First-principles data

diffusion Monte Carlo on cohesion (with LDA's fixed nodes, against r2SCAN) predicts that SiO2 (space group I-42d) has a cohesive energy correction ΔE$_{coh}$ from diffusion quantum Monte Carlo of 0.04 eV/atom.

diffusion Monte Carlo on cohesion (with LDA's fixed nodes, against r2SCAN) gives Cs4(CN)Br3 (space group R3m) a cohesive energy correction ΔE$_{coh}$ from diffusion quantum Monte Carlo of 0.13 eV/atom.

diffusion Monte Carlo on cohesion (with LDA's fixed nodes, against r2SCAN+rVV10) gives 1T-Sc$_{2}$CCl$_{2}$ a cohesive energy correction ΔE$_{coh}$ from diffusion quantum Monte Carlo of -0.27 eV/atom.

diffusion Monte Carlo on cohesion (with LDA's fixed nodes, against r2SCAN) gives AlLiH$_{4}$ (space group P2$_{1}$/c, #14) a cohesive energy correction ΔE$_{coh}$ from diffusion quantum Monte Carlo of 0.01 eV/atom.

diffusion Monte Carlo on cohesion (with LDA's fixed nodes, against r2SCAN) predicts that Al3O3N (space group R-3m) has a cohesive energy correction ΔE$_{coh}$ from diffusion quantum Monte Carlo of -0.01 eV/atom.

diffusion Monte Carlo on cohesion (with LDA's fixed nodes, against r2SCAN+rVV10) predicts that ZrLiON (space group Cmcm, #63) has a cohesive energy correction ΔE$_{coh}$ from diffusion quantum Monte Carlo of -0.03 eV/atom.

diffusion Monte Carlo on cohesion (with LDA's fixed nodes, against r2SCAN) gives Al$_{3}$SiBC$_{4}$ (space group R3m, #160) a cohesive energy correction ΔE$_{coh}$ from diffusion quantum Monte Carlo of 0.00 eV/atom.

diffusion Monte Carlo on cohesion (with LDA's fixed nodes, against r2SCAN) gives Be$_{2}$CaP$_{2}$ (space group P$\bar{3}$m1, #164) a cohesive energy correction ΔE$_{coh}$ from diffusion quantum Monte Carlo of -0.28 eV/atom.

diffusion Monte Carlo on cohesion (with LDA's fixed nodes, against r2SCAN+rVV10) predicts that MgSr$_{2}$P$_{2}$ (space group Cmc2$_{1}$, #36) has a cohesive energy correction ΔE$_{coh}$ from diffusion quantum Monte Carlo of -0.29 eV/atom.

diffusion Monte Carlo on cohesion (with LDA's fixed nodes, against r2SCAN) predicts that Al$_{5}$B$_{3}$C$_{6}$ (space group Cm, #8) has a cohesive energy correction ΔE$_{coh}$ from diffusion quantum Monte Carlo of -0.04 eV/atom.

diffusion Monte Carlo on cohesion (with LDA's fixed nodes, against r2SCAN) gives Si$_{2}$O$_{3}$F$_{2}$ (space group P321, #150) a cohesive energy correction ΔE$_{coh}$ from diffusion quantum Monte Carlo of 0.05 eV/atom.

diffusion Monte Carlo on cohesion (with LDA's fixed nodes, against r2SCAN) predicts that B2 SrO has a cohesive energy correction ΔE$_{coh}$ from diffusion quantum Monte Carlo of -0.12 eV/atom.

diffusion Monte Carlo on cohesion (with LDA's fixed nodes, against r2SCAN+rVV10) predicts that AlAsO$_{4}$ (space group I$\bar{4}$, #82) has a cohesive energy correction ΔE$_{coh}$ from diffusion quantum Monte Carlo of -0.02 eV/atom.

diffusion Monte Carlo on cohesion (with LDA's fixed nodes, against r2SCAN) gives Cs$_{2}$C$_{2}$ (space group P$\bar{6}$2m, #189) a cohesive energy correction ΔE$_{coh}$ from diffusion quantum Monte Carlo of 0.12 eV/atom.

diffusion Monte Carlo on cohesion (with LDA's fixed nodes, against r2SCAN+rVV10) predicts that MgSO4 (space group Cmcm) has a cohesive energy correction ΔE$_{coh}$ from diffusion quantum Monte Carlo of -0.15 eV/atom.

diffusion Monte Carlo on cohesion (with LDA's fixed nodes, against r2SCAN) gives Sr$_{5}$BaO$_{6}$ (space group C2/m, #12) a cohesive energy correction ΔE$_{coh}$ from diffusion quantum Monte Carlo of -0.06 eV/atom.

diffusion Monte Carlo on cohesion (with LDA's fixed nodes, against r2SCAN) predicts that SbO$_{5}$As (space group P2$_{1}$2$_{1}$2$_{1}$, #19) has a cohesive energy correction ΔE$_{coh}$ from diffusion quantum Monte Carlo of 0.09 eV/atom.

diffusion Monte Carlo on cohesion (with LDA's fixed nodes, against r2SCAN+rVV10) predicts that BeMgTe$_{2}$ (space group I$\bar{4}$2d, #122) has a cohesive energy correction ΔE$_{coh}$ from diffusion quantum Monte Carlo of -0.15 eV/atom.

diffusion Monte Carlo on cohesion (with LDA's fixed nodes, against r2SCAN) predicts that NaSb2Si2O6N (space group R32) has a cohesive energy correction ΔE$_{coh}$ from diffusion quantum Monte Carlo of 0.01 eV/atom.

diffusion Monte Carlo on cohesion (with LDA's fixed nodes, against r2SCAN) predicts that chondrodite (Mg$_{5}$Si$_{2}$O$_{8}$F$_{2}$) has a cohesive energy correction ΔE$_{coh}$ from diffusion quantum Monte Carlo of 0.00 eV/atom.

diffusion Monte Carlo on cohesion (with LDA's fixed nodes, against r2SCAN) predicts that ScSiTe$_{3}$ (space group R$\bar{3}$, #148) has a cohesive energy correction ΔE$_{coh}$ from diffusion quantum Monte Carlo of 0.04 eV/atom.

diffusion Monte Carlo on cohesion (with LDA's fixed nodes, against r2SCAN+rVV10) gives Be$_{3}$As$_{2}$ (space group I$\bar{4}$2d, #122) a cohesive energy correction ΔE$_{coh}$ from diffusion quantum Monte Carlo of -0.42 eV/atom.

diffusion Monte Carlo on cohesion (with LDA's fixed nodes, against r2SCAN) gives α-B2O3 (space group P3121) a cohesive energy correction ΔE$_{coh}$ from diffusion quantum Monte Carlo of 0.01 eV/atom.

diffusion Monte Carlo on cohesion (with LDA's fixed nodes, against r2SCAN+rVV10) predicts that monoclinic SrBC2 (space group C2/m) has a cohesive energy correction ΔE$_{coh}$ from diffusion quantum Monte Carlo of -0.19 eV/atom.

diffusion Monte Carlo on cohesion (with LDA's fixed nodes, against r2SCAN) gives Cs9(CN)2I7 (space group Immm) a cohesive energy correction ΔE$_{coh}$ from diffusion quantum Monte Carlo of 0.17 eV/atom.

diffusion Monte Carlo on cohesion (with LDA's fixed nodes, against r2SCAN) gives CaSi$_{2}$P$_{2}$O$_{2}$ (space group Fdd2, #43) a cohesive energy correction ΔE$_{coh}$ from diffusion quantum Monte Carlo of -0.10 eV/atom.

diffusion Monte Carlo on cohesion (with LDA's fixed nodes, against r2SCAN) gives PON (space group I2$_{1}$2$_{1}$2$_{1}$, #24) a cohesive energy correction ΔE$_{coh}$ from diffusion quantum Monte Carlo of -0.05 eV/atom.

diffusion Monte Carlo on cohesion (with LDA's fixed nodes, against r2SCAN) gives CaI$_{2}$ (space group P4$_{2}$/mnm, #136) a cohesive energy correction ΔE$_{coh}$ from diffusion quantum Monte Carlo of 0.05 eV/atom.

diffusion Monte Carlo on cohesion (with LDA's fixed nodes, against r2SCAN) predicts that LiB$_{2}$C$_{5}$N (space group Pnma, #62) has a cohesive energy correction ΔE$_{coh}$ from diffusion quantum Monte Carlo of -0.04 eV/atom.

diffusion Monte Carlo on cohesion (with LDA's fixed nodes, against r2SCAN+rVV10) gives ScTeI (space group Pmmn, #59) a cohesive energy correction ΔE$_{coh}$ from diffusion quantum Monte Carlo of -0.19 eV/atom.

diffusion Monte Carlo on cohesion (with LDA's fixed nodes, against r2SCAN+rVV10) predicts that chalcopyrite MgSiN2 (space group I-42d) has a cohesive energy correction ΔE$_{coh}$ from diffusion quantum Monte Carlo of -0.13 eV/atom.

diffusion Monte Carlo on cohesion (with LDA's fixed nodes, against r2SCAN) gives Al$_{2}$SrSiO$_{3}$N$_{2}$ (space group P2$_{1}$2$_{1}$2$_{1}$, #19) a cohesive energy correction ΔE$_{coh}$ from diffusion quantum Monte Carlo of 0.00 eV/atom.